Computed values

chalcopyrite BeGeAs2
functional: MS2
remark: doubtful: it includes the strain energy of another functional's geometry
enthalpy of formation: -0.25 eV/atom

Ru2MgB2 (space group P4/mbm), platinum dopant on a ruthenium site, 1-in-12 replacement
functional: r2SCAN
electronic density of states near the Fermi level (within about 0.4 eV): 0.327 states/eV per atom

ZrRhCuSi2 (space group I-4m2), (100) surface, 7.5 Å film
functional: SG4
vacuum work function: 4.35 eV

SnSr2S3Se (space group Ama2)
functional: HSE06
theoretical largest eigenvalue gap in the neighborhood of the Fermi level: 3.216 eV
theoretical HOMO-LUMO energy gap ΔE_HL: 3.216 eV

MoNb3Ta (space group P-1), vanadium dopant on a tantalum site, 1-in-6 replacement
functional: HSE06
electronic density of states near the Fermi level (within about 0.4 eV): 0.896 states/eV per atom

GaBAs2 (space group P3m1), neutral arsenic vacancy (next to 1 B and 3 Ga), periodic cell with 36 atoms
functional: LDA
remark: doubtful
net μ_spin per cell: 0.250 μB
maximum local spin moment: 0.229 μB

Al2Ga2La (space group I4/mmm), germanium dopant on an aluminum site, doped with 25% germanium
functional: TM
electronic density of states near the Fermi level (within about 0.4 eV): 0.439 states/eV per atom

GaCoMnNb (space group F-43m)
functional: PBEsol
lowest zone-centre optic mode frequency (negative when imaginary): 207.0 cm^-1